DFT results

- protonolysis reaction SiHCl₂F(g) + HF(g) → SiCl₂F₂(g) + H₂(g): ωB97X-D3(BJ) newly formed Si–F bond distance in product 1 1.58 Å, Si–F Mayer bond order in the first product (new bond) 1.19, q_Hirshfeld(Si) in product 1 0.50 e, bond length d_H-H (new bond in product 2) 0.76 Å, Mayer bond order of the new H-H bond in the second product 1.00
- prereaction complex for the ligand exchange PtF₆(g) + SiH₃N(CH₃)₂(g) → Pt(N(CH₃)₂)F₅(g) + SiH₃F(g), spin multiplicity 3: ωB97X-D3(BJ) distance between the Si and F atoms that become bonded in the reaction 2.25 Å, MBO(Si–F) for the bond formed during the reaction 0.23
- protonolysis reaction SiClF(CH₃)₂(g) + HF(g) → SiClF₂CH₃(g) + CH₄(g): ωB97X-D3(BJ) newly formed Si–F bond distance in product 1 1.59 Å, Si–F Mayer bond order in the first product (new bond) 1.15, q_Hirshfeld(Si) in product 1 0.51 e, d(H–C) of the new bond in the second product 1.10 Å, H-C Mayer BO (bond formed, product 2) 1.00
- second transition state in the aqueous cleavage of the Si-F bond of Si(OH)3-F by water, 6 further explicit waters, in pure water, associative path; at this point: H transfer: B3LYP-D4/C-PCM Si-F bond distance (bond to the leaving group) 1.730 Å, imaginary-mode frequency ν_i (magnitude) 528 cm-1
- product complex for the gas-phase ligand-exchange reaction TiH₂F₂ + SiH₄ → TiH₃F + SiH₃F, 2S+1 = 1: ωB97X-D3(BJ) distance between the Si and F atoms that become bonded in the reaction 1.61 Å, MBO(Si–F) for the bond formed during the reaction 1.09